- TaW2B3 (Cmcm), no spin: DFT (PBE) density 14.96 g/cm³, cohesive energy 7.80 eV/atom, states at Fermi level 0.35 per eV per atom
- Mn<sub>4</sub>N<sub>3</sub> (P4/mmm): r2SCAN meta-GGA density 6.12 g/cm³, energy above competing phases 17 meV/atom, cohesive energy 4.47 eV/atom, states at Fermi level 0.32 per eV per atom
- Cs<sub>2</sub>NaLi<sub>2</sub>I<sub>5</sub> (C2/m): r²SCAN+rVV10 density 3.99 g/cm³, energy above competing phases -7 meV/atom, cohesive energy 2.89 eV/atom
- K2VAsO5 (Pma2): r2SCAN meta-GGA density 3.05 g/cm³, energy above competing phases 35 meV/atom, cohesive energy 4.72 eV/atom
- KOH (R3m): r²SCAN+rVV10 density 2.18 g/cm³, energy above competing phases 56 meV/atom, cohesive energy 3.46 eV/atom [experiment: KOH (P21/m): cohesive energy = 980.82 kJ/mol (enthalpy of atomisation at 298 K); KOH (α, P21/m): density = 2.12 g/cm³ (298 K)]
- lanthanum borate (R3m): r2SCAN meta-GGA density 5.37 g/cm³, cohesive energy 6.99 eV/atom [experiment: LaBO3 (high-temperature monoclinic, P21/m): density = 5.06 g/cm³ (directly measured density)]
- AgTaS3 (Pmn21): r2SCAN meta-GGA density 6.93 g/cm³, energy above competing phases 41 meV/atom, cohesive energy 4.70 eV/atom [experiment: AgTaS3 (phase not stated): density = 6.82 g/cm³ (orthorhombic, layered)]
- Mn<sub>3</sub>FeSi<sub>6</sub> (P2): r2SCAN meta-GGA density 5.14 g/cm³, energy above competing phases 175 meV/atom, cohesive energy 4.35 eV/atom, states at Fermi level 0.23 per eV per atom
- CeLu<sub>2</sub>WO<sub>6</sub> (R3): r2SCAN meta-GGA density 9.35 g/cm³, energy above competing phases 289 meV/atom, cohesive energy 6.87 eV/atom
- Be4Te3Se (P-4m2): r2SCAN meta-GGA density 4.87 g/cm³, energy above competing phases 28 meV/atom, cohesive energy 3.62 eV/atom
- CaSi<sub>3</sub> (I4/mmm): r2SCAN meta-GGA density 2.78 g/cm³, energy above competing phases 163 meV/atom, cohesive energy 4.18 eV/atom, states at Fermi level 0.28 per eV per atom
- ScCoNiAl (F-43m): r2SCAN meta-GGA density 5.80 g/cm³, energy above competing phases -17 meV/atom, cohesive energy 4.80 eV/atom, states at Fermi level 0.37 per eV per atom
- Na2MgNiF6 (Pc): r²SCAN+U density 3.51 g/cm³, energy above competing phases 14 meV/atom
- Gd6Mg2Zn (P-62m): DFT (PBE) density 6.67 g/cm³, energy above competing phases 62 meV/atom, cohesive energy 2.97 eV/atom, states at Fermi level 1.39 per eV per atom
- YCo<sub>2</sub>Si<sub>2</sub> (I4/mmm): DFT (PBE) density 5.95 g/cm³, energy above competing phases -84 meV/atom, cohesive energy 5.50 eV/atom, states at Fermi level 0.56 per eV per atom
- BaMn<sub>2</sub>O<sub>3</sub> (Immm): r2SCAN meta-GGA density 5.85 g/cm³, energy above competing phases 9 meV/atom, cohesive energy 5.08 eV/atom
- Sr<sub>2</sub>FeSbO<sub>6</sub> (P2<sub>1</sub>/c): r²SCAN+U density 5.97 g/cm³, energy above competing phases 24 meV/atom
- cesium hexafluoroaluminate (Fm-3m): DFT (PBE) density 4.29 g/cm³, energy above competing phases -19 meV/atom, cohesive energy 4.38 eV/atom
- Sr<sub>2</sub>GeS<sub>4</sub> (P2<sub>1</sub>): r2SCAN meta-GGA density 3.30 g/cm³, energy above competing phases 42 meV/atom, cohesive energy 4.35 eV/atom [experiment: Sr2GeS4 (monoclinic, P21/m): density = 3.56 g/cm³ (calculated from X-ray cell)]
- TaNiOs<sub>2</sub> (C2/m): r2SCAN meta-GGA density 18.40 g/cm³, cohesive energy 7.45 eV/atom, states at Fermi level 0.61 per eV per atom
- CeCuF6 (C2/m): r²SCAN+rVV10 density 3.86 g/cm³, energy above competing phases 78 meV/atom, cohesive energy 4.84 eV/atom
- Pr<sub>2</sub>ZnO<sub>4</sub> (C2/m): r2SCAN meta-GGA density 6.26 g/cm³
- Fe3VO6 (P-1): r²SCAN+U density 4.69 g/cm³
- dysprosium tungstate (C2/c): r2SCAN meta-GGA density 7.78 g/cm³, energy above competing phases -23 meV/atom [experiment: density = 7690 kg/m³]